Formula & Case & Method & Remark & Energy change on co-adsorbing the two unreacted molecules (negative means bound) [eV] & Energy of the separated products relative to the separated reactants [eV] & E(adsorbed products) − E(separated reactants) [eV] & ΔE$_{des}$ for removal of both gas-phase products [eV] \\
\hline
α-quartz SiO$_2$(0001) at a coverage of 9.7 F nm⁻² & etch step (*O)SiF3 + HF(g) + H2O(g) → *OH + H2O(g) + SiF4(g) (HF breaking the last Si-O back bond, with H2O as the proton's relay; once the site has reacted with 1 HF), 1.44 nm² surface cell & r2SCAN+rVV10 & not checked against measurements & -0.85 & -0.09 & -1.30 & 1.20 \\